GGA-PBEsol gives copper gallium sulfide (P3m1) (+1% isotropic strain within the (0001) plane) (remark: doubtful) an average nearest-neighbour interatomic distance of 2.257 Å and a shortest center-to-vertex distance in the S coordination polyhedron of 2.231 Å.
r2SCAN meta-GGA predicts that 2H-aluminum phosphide (-3.6% (112̄0) biaxial strain, out-of-plane dimension fixed) has an average nearest-neighbour interatomic distance of 2.306 Å, a shortest center-to-vertex distance in the P coordination polyhedron of 2.306 Å and a maximum first-shell P–neighbour separation r_max of 2.318 Å.
GGA-PBEsol gives HfCrAs4 (Cm) (on the lattice of HfMoAs4) an average nearest-neighbour interatomic distance of 2.592 Å and a ⟨d⟩ from the Cr site to its 11 NNs of 2.773 Å.
GGA-PBEsol gives an isolated sheet of NbReS₄ (ε_biax = +4.8% in plane) an average nearest-neighbour interatomic distance of 2.420 Å, a vertical height h between the lowest and highest atoms of 3.086 Å, a shortest center-to-vertex distance in the Re coordination polyhedron of 2.403 Å and a maximum first-shell Re–neighbour separation r_max of 2.419 Å.
GGA-PBEsol predicts that Sr2ZrHfO6 (P4mm) (on the lattice of Sr2ZrTiO6) has an average nearest-neighbour interatomic distance of 2.131 Å and a ⟨d⟩ from the Hf site to its 6 NNs of 2.014 Å.
GGA-PBEsol predicts that La₃InO (Pm3̄m) (constrained to the Pr₃InO lattice) has an average nearest-neighbour interatomic distance of 2.616 Å and a ⟨d⟩ from the La site to its 2 NNs of 2.416 Å.
GGA-PBEsol gives PdNi3Ge2Si2 (Pm) (-1.5% biaxial strain in the (001) plane, other dimensions held) an average nearest-neighbour interatomic distance of 2.311 Å, a shortest center-to-vertex distance in the Si coordination polyhedron of 2.216 Å and a maximum first-shell Si–neighbour separation r_max of 2.680 Å.
GGA-PBEsol predicts that ScVZn₂ (P4/mmm) ([100], [001] shear strain component = +1.2%) has an average nearest-neighbour interatomic distance of 2.680 Å, a shortest center-to-vertex distance in the V coordination polyhedron of 2.631 Å and a maximum first-shell V–neighbour separation r_max of 2.649 Å.
GGA-PBEsol predicts that CrNiSb (P6̄2m) (+1% (0001) biaxial strain, out-of-plane dimension fixed) has an average nearest-neighbour interatomic distance of 2.567 Å, a shortest center-to-vertex distance in the Sb coordination polyhedron of 2.492 Å and a maximum first-shell Sb–neighbour separation r_max of 2.755 Å.
GGA-PBEsol gives EuCd₂As₂ (P3̄m1) (constrained to the BaCd₂As₂ lattice) an average nearest-neighbour interatomic distance of 2.844 Å and a ⟨d⟩ from the Eu site to its 6 NNs of 3.208 Å.
GGA-PBE predicts that an isolated sheet of ordered W₀.₅Mo₀.₅S₂ (ε_biax = -0.5% in plane) has an average nearest-neighbour interatomic distance of 2.411 Å, a vertical height h between the lowest and highest atoms of 3.146 Å, a shortest center-to-vertex distance in the S coordination polyhedron of 2.409 Å and a maximum first-shell S–neighbour separation r_max of 2.416 Å.
r2SCAN meta-GGA gives TiTaCu6 (Pmm2) (+2.4% shear strain between [100] and [001]) an average nearest-neighbour interatomic distance of 2.525 Å, a shortest center-to-vertex distance in the Ti coordination polyhedron of 2.565 Å and a maximum first-shell Ti–neighbour separation r_max of 2.753 Å.